We ran GGA-PBE on trigonal CrMoN2 (P-3m1) (at 8 GPa) (remark: doubtful) and found that its cell length a is 2.771 angstrom, its c-axis lattice parameter is 5.370 angstrom, its ρ_calc is 8.182 g cm⁻³, its average nearest-neighbor distance is 2.058 angstrom, its shortest bond length from N to its first coordination sphere is 2.025 angstrom and its longest N–neighbour distance in the first coordination sphere is 2.154 angstrom.